rVV10 run on Sb₃Se₄ (space group R3̄m, rhombohedral), sulfur substituting for selenium (S_Se) (3-fold site), 1 out of 16 finished: density of states within about 0.4 eV of the Fermi level = 0.439 states/eV per atom